Calculated properties

We ran r²SCAN+rVV10 on MoSe4Cl [P-1] and found that its E_f is -0.5 eV/atom.
We ran DFT-r2SCAN on CeAgAs₂ [#129] and found that its calculated VBM–CBM gap is 0.0 eV.
We ran DFT-r2SCAN on FeCoAl₂ [#139] and found that its L* is 76, its a* coordinate in CIELAB color space is 2, its CIELAB b* is 8 and its CIELAB chroma C* is 8.
We ran DFT-HSE06 on Na₃LaPu₂Te₆ [#12] and found that its calculated smallest direct band-gap energy Eg,dir is 1.66 eV.
When Na₃InPa₂Te₆ [#12] is calculated with DFT-HSE06, the calculated VBM–CBM gap is 0.5 eV.
We ran DFT-r2SCAN on Sc₃RuZn₂ [#123] and found that its mean Bader atomic volume of scandium is 11.4 Å³, its mean Bader atomic volume of ruthenium is 25.0 Å³ and its mean Bader atomic volume of zinc is 23.7 Å³.
We ran DFT-r2SCAN on AgAuIn₂O₄ [#187] and found that its real dielectric function ε1(633 nm) is 6.3 and its imaginary dielectric function ε2(633 nm) is 0.08.
When W3Ir2N [P4132] is calculated with DFT-r2SCAN, the E_f is -0.2 eV/atom.
When MgCd₂NpO₆ [#14] is calculated with DFT-r2SCAN, the electron effective mass in a direction tilted 4 degrees from the c axis is 7.4 m_0, the electron effective mass m* along a direction tilted 4° from the reciprocal axis a* is 10 m_0 and the electron effective mass me* along the b direction is 18 m_0.
When Li3Mn2USe6 [C2/m] is calculated with DFT-r2SCAN, the saturation magnetic polarisation Js is 0.51 T.
We ran r²SCAN+rVV10 on AgGaCl5 [C2/c] and found that its 4d-projected electron count per Ag site in the occupied bands is 9.5, its occupied Ag 4d band center relative to the valence band maximum is -3.16 eV, its 4s-projected electron count per Ga site in the occupied bands is 0.9, its occupied Ga 4s band center relative to the valence band maximum is -8.43 eV, its 4p-projected electron count per Ga site in the occupied bands is 1.5 and its 3p-projected electron count per Cl site in the occupied bands is 5.4.
When Sc₅MgRh₄ [#123] is calculated with DFT-r2SCAN, the bulk modulus K is 103 GPa.
We ran DFT-r2SCAN on PdAu [C2/m] and found that its shortest Pd–Au bond length is 2.81 Å.
When GaP₃O₉ (gallium metaphosphate) [#9] is calculated with DFT-r2SCAN, the formation energy relative to the convex hull is 8 meV atom⁻¹, the cohesive energy per atom is 5.25 eV/atom and the density ρ is 3.26 g/cc.
When AgV₄Te₈ [#216] is calculated with r²SCAN+rVV10, the DOS at the Fermi level is 0.24 per eV per atom.
We ran DFT-HSE06 on Bi₂CdTcO₆ [#146] and found that its calculated VBM–CBM gap is 2.5 eV.
We ran DFT-r2SCAN on Nb₃Fe [#11] and found that its 4d-projected electron count per Nb site in the occupied bands is 4.2, its centroid of the occupied Nb 4d PDOS (EF = 0) is -2.23 eV, its 3d-projected electron count per Fe site in the occupied bands is 6.9 and its centroid of the occupied Fe 3d PDOS (EF = 0) is -2.29 eV.
When BaAu₃ [#166] is calculated with DFT-r2SCAN, the Im ε_inter at ħω = 0.5 eV is 14, the Im ε_inter at ħω = 0.75 eV is 41, the Im ε_inter at ħω = 1 eV is 34, the Im ε_inter at ħω = 1.25 eV is 29, the Im ε_inter at ħω = 1.5 eV is 17 and the Im ε_inter at ħω = 2 eV is 8.0.
When HfPt₉Al₂ [#123] is calculated with DFT-r2SCAN, the R at λ = 450 nm is 63 %, the R at λ = 550 nm is 62 %, the R at λ = 633 nm is 57 % and the R at λ = 650 nm is 56 %.
We ran r²SCAN+rVV10 on SrY₃Se₄ [#65] and found that its avg. Bader charge (Sr) is 1.38 e, its avg. Bader charge (Y) is 1.71 e and its avg. Bader charge (Se) is -1.63 e.
We ran DFT-r2SCAN on ZrNbAlC [P63mc] and found that its mean ε2 over 800–2500 nm (interband only, no Drude term) is 25.
We ran r²SCAN+U on Cu3V4O12 [Im-3] and found that its 3d-projected electron count per Cu site in the occupied bands is 9.3, its centroid of the occupied Cu 3d PDOS (EF = 0) is -3.80 eV, its 3d-projected electron count per V site in the occupied bands is 2.9, its centroid of the occupied V 3d PDOS (EF = 0) is -4.38 eV, its 2p-projected electron count per O site in the occupied bands is 4.9 and its centroid of the occupied O 2p PDOS (EF = 0) is -4.17 eV.
We ran DFT-r2SCAN on MnTi₅Se₁₀ [#2] and found that its E_f is -1.3 eV/atom.
When VWCrRh₉ [#160] is calculated with DFT-r2SCAN, the Fermi-level DOS including spin-orbit effects is 0.72 per eV per atom and the atomisation energy per atom including spin-orbit effects is 5.52 eV/atom.